Compound	Space group	Case	Theory	Remark	Result
SiOCH model surface of methylated a-SiO2 (2.8 Si-CH3/nm², 1.4 OH/nm²)	-	ethanethiol adsorbed, supercell area of 1.45 nm²	r2SCAN+rVV10	one patch of a glass that a learned potential made; the slab may have a lower form	shortest S–H distance between the molecule and the surface (S in the molecule, H in the surface) 2.31 Å; Bader net charge of the adsorbate 0.04 e
low-density amorphous InGaZnO4 (5.24 g/cm³)	-	O atom (bonded to 2 In and 2 Zn at 1.99 to 2.19 Å), pristine, quenched model 6	LAK on r2SCAN geometries	such values missed their lab check; a learned potential made the glass	C_Q(¹⁷O) -1.37 MHz
4H-silicon carbide	-	carbon divacancy, C_h–C_k site pair, M(q = +3) = 1 μ_B, M(q = +2) = 0 μ_B	hybrid DFT (HSE06)	the pair isn't bound at some charges	E(2+/3+) - E_VBM 0.45 eV; E_CBM - E(2+/3+) 2.69 eV
a-Ta2O5 slab with 4.7 surface OH per nm²	-	reaction O-H* + Hf(OtBu)4 → O-Hf(OtBu)3* + tBuOH (Hf(OtBu)4 = tetrakis(tert-butoxo)hafnium), supercell area of 1.27 nm²	optB88-vdW//r2SCAN+rVV10	not checked against measurements; one patch of a glass that a learned potential made; the slab has a lower form	final-state energy with products adsorbed, relative to reactants at infinite separation -2.56 eV; ΔE, separated reactants → separated products -1.53 eV; desorption energy E_des of the gas-phase product 1.03 eV
F at an interstitial site in amorphous In-Ga-Zn oxide (In:Ga:Zn = 3:2:1 at. ratio)	-	charge state -1, F⁻ ion bound to In (2.18 Å) and In (2.38 Å)	DFT (r2SCAN)	a learned potential made the glass	harmonic frequency of the defect's highest localized mode with the host clamped 362 1/cm; Bader charge of that F -0.82 e
the reaction Mo((CH3)3CN)2(N(CH3)2)2* → Mo((CH3)3CN)(N(CH3)2)2* + (CH3)3CN* on Si-terminated tetragonal MoSi2(112) precovered with 15.7 Si per nm²	-	1.65 nm² cell	rev-vdW-DF2	this method missed its lab check on clean surfaces' barriers; the surface itself rearranges; the layer rearranges into a lower form than its reference; the search may have missed a lower arrangement of the layer; the layer is metastable; the clean surface was searched harder than the layer; only an estimate, as no saddle converged; it binds differently on the clean surface; the clean surface's value is doubtful	TS energy shift, covered minus clean surface, gas-referenced -0.14 eV
gas-phase reaction SiH2Br2 → SiBr2 + H2	-	-	optB88-vdW//PBE0-D3(BJ)	the same calculation in ωB97M-V missed its lab check on main-group barriers	Eyring activation enthalpy at 298 K (single step) 262.2 kJ/mol
β-Si3N4(0001) with 6.0 NH2 and 6.0 NH per nm²	-	etch step (*N)2(*NH)SiF + PF5(g) → (*N)2SiF2···*NH(PF4) (PF5 adding across the Si-N back bond (to *NH)), 1.50 nm² cell	HSE06-D3(BJ)//r2SCAN+rVV10	-	calculated electronic band gap of the thin slab prior to the step, with surface states included 4.30 eV; slab HOMO energy vs. vacuum before the reaction step -5.05 eV; slab LUMO energy vs. vacuum before the reaction step -0.74 eV
InAs (indium arsenide)	F-43m, No. 216	Bi replacing As at the coherent twin interface with (111) twin plane, rotation twin, q = 0	DFT (r2SCAN)	-	Bader charge of Bi at the site nearest the fault plane -0.50 e; nearest-neighbour distance of Bi at the site closest to the fault plane 2.834 Å; Q_Bader(Bi), far from the fault -0.50 e; distance between Bi and its closest neighboring atom, far from the fault 2.834 Å; relaxation volume far from the fault 17.4 Å3
surface reaction MoO2Br2(ads) + B(ads) → MoO2Br(ads) + BBr(ads) on Mo(321)	-	-	harmonic transition-state theory on rev-vdW-DF2	this method missed its lab check on barriers; the saddle has no imaginary mode on a rigid slab; close to its periodic image, so may depend on the cell's size; the barrier may be too low, as DFT didn't follow the whole path	lg(k_f/s⁻¹) at 200 °C, site-normalised, unit coverages -2.9; lg(k_f/s⁻¹) at 300 °C, site-normalised, unit coverages -0.2; lg(k_f/s⁻¹) at 400 °C, site-normalised, unit coverages 1.7; log₁₀(k_−1/s⁻¹), reverse step, per site with θ = 1 for each reacting adsorbate, T = 300 °C 2.9
amorphous In-Ga-Zn oxide (In:Ga:Zn = 1:3:2)	-	In atom (neighbours O at 2.01, 2.12, 2.17 and 2.59 Å; H at 1.69 Å; nearest metal Ga at 3.07 Å; 1.7 Å from the defect) at an O vacancy holding two H (charge 0; as two H on metals; the missing O was bonded to 2 In and 1 Ga; nearest metals In at 1.8 Å, Ga at 1.8 Å, In at 2.3 Å, Ga at 3.1 Å and Ga at 3.2 Å)	LAK on r2SCAN geometries	such values missed their lab check, which had only other elements; a learned potential made the glass	¹¹⁵In quadrupolar coupling constant C_Q -469 MHz; quadrupolar asymmetry parameter η_Q 0.21
gaseous AlI2	-	name: aluminium diiodide	binary-encounter-Bethe (BEB) theory on Hartree-Fock orbitals with an ωB97M-V threshold	not checked against measurements	total electron impact ionisation cross-section at 8 eV 0.0141 Å²; total electron impact ionisation cross-section at 10 eV 0.408 Å²; total electron impact ionisation cross-section at 12 eV 1.80 Å²; total electron impact ionisation cross-section at 15 eV 4.68 Å²; total electron impact ionisation cross-section at 20 eV 8.39 Å²; total electron impact ionisation cross-section at 30 eV 12.1 Å²